Simulation summary

rVV10 gives CrSe2 in P-3m1 (+2% uniaxial strain along [11-20]) an average transverse strain of -0.599 %.
DFT (PBE) predicts that MgLa2O4 in I4/mmm (+0.8% uniaxial strain parallel to [110]) has an average transverse strain of -0.196 %.
PBE+D3(BJ) predicts that Zr2SSeTe2 in P3m1 (+2% uniaxial strain parallel to [1-100]) has an average transverse strain of -0.686 %.
PBE+D3(BJ) gives Al4TeSeS2 in P3m1 (+2% uniaxial strain parallel to [11-20]) an average transverse strain of -0.493 %.
DFT (PBEsol) predicts that BaAg2Pb in R-3m (-1% uniaxial strain parallel to [0001]) has an average transverse strain of 0.152 %.
DFT (PBEsol) gives hafnium nitride (HfN) in P6_3/mmc (-1.2% uniaxial strain parallel to [0001]) an average transverse strain of 0.233 %.
r2SCAN meta-GGA predicts that TaVN2 in P3m1 (-2% uniaxial strain parallel to [0001]) has an average transverse strain of 0.455 %.
DFT (PBEsol) gives Sc3In2N5 in R-3m (+2% uniaxial strain parallel to [0001]) an average transverse strain of -0.374 %.